gaseous RuOF2 by r2SCAN-D4//PBE0-D3(BJ) (remark: a ground state's spin is unsure) → energy of the triplet relative to the singlet -1.4 kJ/mol
unpassivated silicon (100) in the p(2×2) tilted-dimer structure, C atom (bonded to 2 H and O, and to Si of the surface) of intact adsorbed HCHO, at a coverage of 0.85/nm² by r2SCAN+rVV10 → bond length C-H 1.09 Å, bond length C-O 1.46 Å, bond length C-Si (to the surface) 1.96 Å, height above the adsorbate-free surface's top heavy atom 1.5 Å
amorphous Si2N2O with 1.7 NH2/nm², 3.4 OH/nm² and 3.4 NH/nm², band of the Si-O stretch of OH bonded to Si (the lower in wavenumber of 2 such; 2 modes per cell), 1.2 nm² per periodic cell by rev-vdW-DF2 (remark: such values missed their lab check in r2SCAN+rVV10; one small patch, and a learned potential made the glass) → harmonic wavenumber (intensity-weighted mean) 861 cm-1
adlayer of atomic Si on Si-terminated C49-TiSi2(021) (axes a < c < b), slab cell with a surface area of 1.36 nm² by r2SCAN+rVV10//rev-vdW-DF2 (remark: not checked against measurements) → mean formation energy per adsorbate (0.7 per nm², against SiH4(g) and H2(g)) -0.20 eV, mean formation energy per adsorbate (3.7 per nm², against SiH4(g) and H2(g)) -0.48 eV, mean formation energy per adsorbate (13.3 per nm², against SiH4(g) and H2(g)) -0.13 eV, mean formation energy per adsorbate (15.5 per nm², against SiH4(g) and H2(g)) -0.08 eV
α-quartz SiO2(0001) with a geminal silanol surface concentration of 9.7 × 10¹⁴ cm⁻², N atom (in C3H10N, which has no bond to the surface; bonded to 2 H and 2 C; donating 2 H bonds to O) of reacted HNEtMe (turned into C3H10N (with H from the slab, with no bond to the surface)), at a coverage of 0.70/nm² by r2SCAN on r2SCAN+rVV10 geometries (remark: other products may be lower) → Bader charge of N (ground state) -1.23 e, Bader charge of N (with the core hole, counting its charge) -1.22 e, adsorbate's gain of Bader electrons with the core hole (which overstates the charge transfer) 0.14
hexagonal GeNi2 (#194), relaxed using the r2SCAN functional by HSE (remark: the lattice has imaginary phonons at 295 K in one or more functionals) → ballistic conductance per area (across the (0001) plane) 0.825 ×10¹⁵ S/m², ballistic conductance per area (across the (10-10) plane) 0.935 ×10¹⁵ S/m², ballistic conductance per area (across the (11-20) plane) 0.911 ×10¹⁵ S/m², ballistic conductance per area (across the (10-11) plane) 0.903 ×10¹⁵ S/m²
H abstraction from HCOOH* by Me-amd* yielding HCOO* and HMe-amd* on the (111) surface of nickel, HMe-amd: N,N'-dimethylacetamidine, Me-amd: N,N'-dimethylacetamidinate by RPBE//rev-vdW-DF2 (remark: not checked against measurements) → reaction energy (each species adsorbed separately) -0.05 eV
adsorbed HF on bare Pt(111), 0.94 intact molecules per nm² by r2SCAN+rVV10 → net Bader charge on the adsorbate -0.05 e, work function change on adsorption 0.37 eV
reaction CaCl⁺(g) → Ca⁺(g) + Cl(g) by ωB97M-V//ωB97X-D3(BJ) (remark: not checked against measurements) → dissociation energy at 0 K 4.32 eV
noncentrosymmetric orthorhombic Pca2₁ polymorph of ZrO2, (111) film, +3% biaxial strain, homogeneous switching via the tetragonal phase by HSE06 on r2SCAN+rVV10 geometries (remark: the tetragonal structure is no minimum here, so the path may pass by others) → theoretical band gap (at the transition state) 5.66 eV
HF* dissociation into F* and H* on O-covered Mo(110) (10.7 O atoms nm⁻²), slab cell with a surface area of 1.12 nm² by harmonic transition-state theory on optB88-vdW//rev-vdW-DF2 (remark: the same calculation in rev-vdW-DF2 missed its lab check on clean surfaces' barriers; the layer rearranges into a lower form than its reference; the layer has a lower arrangement that the search missed) → log10 of the backward rate constant in s⁻¹ (300 °C, per site at unit coverages) -3.3
pristine AlN (10-10) facet, C atom (bonded to H and 2 C, and to Al of the surface; one of 2 alike) of intact adsorbed RuCp2, at a coverage of 1.08/nm² by r2SCAN ΔSCF on r2SCAN+rVV10 geometries (remark: not checked against measurements; partly dissociated, with a bond stretched by over 18%) → core-level C 1s binding-energy shift (relative to C bonded to H, 2 C and Ru in gaseous RuCp2) -0.62 eV, initial-state part of the C 1s shift (relative to C bonded to H, 2 C and Ru in gaseous RuCp2) 0.54 eV, final-state (screening) part of the C 1s shift (relative to C bonded to H, 2 C and Ru in gaseous RuCp2) -1.16 eV
amorphous InGaZnO4 (a-InGaZnO4), O atom (bonded to 1 Ga and 3 Zn; to 1 Ga and 2 Zn without the defect; 2.62 Å from the defect) at an O vacancy holding one H (charge -1; as H on metal; the missing O was bonded to 2 Ga and 1 Zn; nearest metals In at 2.0 Å, In at 2.1 Å, In at 2.4 Å, Ga at 2.8 Å and Ga at 3.5 Å) by r²SCAN (remark: such values missed their lab check; a learned potential made the glass; it may ionize in a larger cell; metals trap two of the electrons, and in HSE06 such forms are almost never as stable as charge +1; the sign means little, as η is near 1) → quadrupole coupling C_Q of ¹⁷O -2.48 MHz, field-gradient asymmetry η 0.93
ZB InP, indium-site lithium, total magnetic moment 1 μB for q = -1 and 0 μB for q = -2 by DD-r2SCAN + one-dimensional multiphonon theory with HSE06 coupling (remark: from an extrapolated curve; near or past the s-wave limit, so it only shows fast capture; such values missed their lab check badly, and real capture can be far faster) → direct multiphonon capture cross-section at 300 K (hole capture at charge -2) 1.2e-13 cm²
initially clean wurtzite ZnO(10-10) surface after adsorption of 1.5 HCl molecules per nm², removal of one surface atom as ZnCl2(g), 1.34 nm² slab cell by r2SCAN+rVV10 (remark: not checked against measurements; an upper bound) → removal energy (at the easiest site found, with any ligands taken from the surface) 3.69 eV
reaction Al(CH3)3* → Al(CH3)2* + CH3* on Al/Sc-terminated Al3Sc(111) precovered with 8.6 Cl per nm², slab cell with a surface area of 1.16 nm² by optB88-vdW//rev-vdW-DF2 (remark: the same calculation in rev-vdW-DF2 missed its lab check on clean surfaces' barriers; it binds differently on the clean surface) → energy of the transition state less that on the clean surface, both relative to the gas 1.36 eV